Simulation summary

| compound | symmetry | method | remark | mixing energy relative to InSe and GaSe in the Fm-3m structure [meV/atom] |
|---|---|---|---|---|
| ordered In0.5Ga0.5Se | P4/mmm | GAM | doubtful | 3.075 |